OH adsorbed on hydroxylated anatase TiO2(001), with 4.7 terminal OH per nm², coverage 0.78 per nm², intact by r²SCAN+rVV10 (remark: the real surface's reconstruction is left out) => net Bader charge on the adsorbate -0.32 e, vacuum level shift on adsorption -0.15 eV, magnitude of the adsorbate's Hirshfeld spin moment 0.52 μB
chd adsorbed on Rh(111) precovered with 1.9 acac per nm², 1.57 nm² cell, acac: acetylacetonate, chd: 1,3-cyclohexadiene by rev-vdW-DF2 => net Bader charge on the adsorbate -0.06 e, work function change on adsorption -0.24 eV, highest harmonic wavenumber of the adsorbate 3087 cm-1
EtOH adsorbed on bare cubic TaN(100), distorted, coverage 0.65 per nm², intact by r²SCAN+rVV10 (remark: the thin slab distorts; the surface is metastable, as it has a lower form) => net Bader charge on the adsorbate -0.01 e, work function change on adsorption -0.51 eV
SiCl2 adsorbed on the bare (0001) facet of Ru, coverage 0.99 per nm², intact by r²SCAN+rVV10 (remark: at best metastable, as a reacted form is lower in r2SCAN+rVV10) => net Bader charge on the adsorbate 0.14 e, work function change on adsorption 0.14 eV
adsorbed CH3C(O)CHC(CH2)O on Al-terminated θ-CuAl2(001) by rev-vdW-DF2 => net Bader charge on the adsorbate -3.21 e, work function change on adsorption (one adsorbate per 1.46 nm²) -0.16 eV, highest harmonic wavenumber of the adsorbate 3071 cm-1
PH3 on the hydroxylated (0001) face of alpha-phase Al2O3 bearing 15.3 bridging OH nm⁻², coverage 0.73 per nm², intact by r²SCAN+rVV10 => net Bader charge on the adsorbate 0.01 e, vacuum level shift on adsorption 0.03 eV
SiF adsorbed on Si-terminated NiSi2(111) by rev-vdW-DF2 => net Bader charge on the adsorbate -0.01 e, work function change on adsorption (one adsorbate per 1.15 nm²) 0.21 eV, highest harmonic wavenumber of the adsorbate 792 cm-1
EtI adsorbed on α-cristobalite SiO2(101) with 2.4 OSiMe3 and 2.4 OH per nm², coverage 0.61 per nm², intact by r²SCAN+rVV10 (remark: one of several forms of this termination) => net Bader charge on the adsorbate 0.01 e, vacuum level shift on adsorption 0.24 eV
cyclo[C(CH2)CCHCHCH] adsorbed on Sc/Si-terminated ScSi(010) (axes c < a < b) by rev-vdW-DF2 => net Bader charge on the adsorbate -1.77 e, work function change on adsorption (one adsorbate per 1.16 nm²) 0.63 eV, highest harmonic wavenumber of the adsorbate 3113 cm-1
SiCl2 adsorbed on silicon (100)-(2×1) terminated with one Cl per dimer atom, coverage 0.85 per nm², intact by r²SCAN+rVV10 (remark: at best metastable, as a reacted form is lower in r2SCAN+rVV10) => net Bader charge on the adsorbate -0.01 e, vacuum level shift on adsorption 0.30 eV
dimethylaluminium chloride adsorbed on adsorbate-free W(110), coverage 0.88 per nm², intact by r²SCAN+rVV10 (remark: at best metastable, as a reacted form is lower in r2SCAN+rVV10) => net Bader charge on the adsorbate -0.02 e, work function change on adsorption -0.34 eV
PO adsorbed on Mo(110) by rev-vdW-DF2 => net Bader charge on the adsorbate -1.08 e, work function change on adsorption (one adsorbate per 1.12 nm²) 0.14 eV, highest harmonic wavenumber of the adsorbate 517 cm-1